SrMg2P2O8 (R-3), in the SrMg2As2O8 lattice; AM05; computed band gap 4.94 eV
Na3Mn2BiO6 (C2); WC (remark: doubtful); harmonic mean of the directional hole effective masses 1.998 m_e